We ran r2SCAN shifted to the HSE06 gap on BaMnAsF in P4/nmm and found that its ordinary refractive index at 589 nm is 3.11 and its index of refraction along c at a wavelength of 589 nm is 2.61.
We ran DFT-r2SCAN on Ca5Rh2 in C2/m and found that its cell volume per atom is 28.7 A^3/atom.
When thallic arsenate in Cmcm is calculated with DFT-r2SCAN, the m_e*[010] is 0.27 m0, the a-axis electron effective mass is 0.28 m0 and the conduction-band effective mass along c is 0.32 m0.
We ran DFT-HSE06 on NaRuH2Cl8 in C2/m and found that its computed minimum direct band gap is 1.73 eV.
When Ti6MnIn2 in P-62m is calculated with DFT-r2SCAN, the 3d-projected electron count per Ti site in the occupied bands is 2.9, the centroid of the occupied Ti 3d PDOS (E_F = 0) is -1.25 eV, the 3d-projected electron count per Mn site in the occupied bands is 5.8, the centroid of the occupied Mn 3d PDOS (E_F = 0) is -2.48 eV, the 5s-projected electron count per In site in the occupied bands is 1.2 and the centroid of the occupied In 5s PDOS (E_F = 0) is -5.87 eV.
We ran DFT-r2SCAN on HfPdGa2 in Pnma and found that its ⟨q_Bader⟩(Hf) is 1.58 e, its ⟨q_Bader⟩(Pd) is -0.95 e and its ⟨q_Bader⟩(Ga) is -0.31 e.
We ran r2SCAN + spin-orbit coupling on Cs3Nb2S11 in P2_1/c and found that its r2SCAN-calculated gap including spin-orbit effects is 1.73 eV.
We ran r2SCAN+rVV10 on CsPdS in C2/m and found that its lightness in the CIE L*a*b* color space is 54, its a* (CIELAB colour) is 19, its CIELAB b* (+ yellow, − blue) is 15 and its C* (CIELAB color) is 24.
We ran r2SCAN+rVV10 on CsCuZrSe3 in Cmcm and found that its formation enthalpy is -1.35 eV per atom.
We ran DFT-r2SCAN on Nb2V3Ga in R-3m and found that its ρλ product along the least favorable axis is 11.5 ×10⁻¹⁶ Ω m².
We ran r2SCAN+rVV10 on Na2InCl5 in Cmcm and found that its VB1–VB2 splitting is 0.11 eV.
When CsMnAs in P4/nmm is calculated with r2SCAN+rVV10, the ⟨q_Bader⟩(Cs) is 0.67 e, the ⟨q_Bader⟩(Mn) is 0.82 e and the ⟨q_Bader⟩(As) is -1.48 e.